DFT results

Crystal; Symmetry; System; Theory; Remark; Result
IGZO; #10; indium vacancy, Ga and Zn ordered in rows, charge -2, spin 1/2, on the In site with 6 O at a mean 2.19 Å, about Cs symmetry, nucleus: In with 6 O at 2.09 to 2.26 Å, 2.23 Å from the atom with the most spin, mean of 2 alike; DD-PBE0 on HSE06 geometries; -; "quadrupolar coupling constant CQ of ¹¹⁵In 158 MHz; N↑ − N↓ in the atom's Voronoi cell -0.005 electrons"
bixbyite In2O3; Ia-3; vacancy of O, charge +1, spin 1/2, about C1 symmetry, nucleus: In with 5 O at 2.08 to 2.19 Å, with the most spin; HSE06; probably depends on the cell's size; "quadrupolar coupling constant CQ of ¹¹⁵In -185 MHz; quadrupolar asymmetry parameter ηQ 0.73; N↑ − N↓ in the atom's Voronoi cell 0.118 electrons; spin-up minus spin-down s occupation in the atom's PAW sphere 0.029 electrons; p-projected spin magnetization within the atom's PAW sphere 0.013 electrons; d-orbital spin population in the atom's PAW sphere 0.005 electrons"